DFT results

We ran the study of a defect (r2SCAN+rVV10, against HSE06's band edges) on H(i) in NaMgAs (P4/nmm) and found that its defect formation energy (DFE) with EF at the center of the band gap, under defect-favoring growth conditions is 1.66 eV.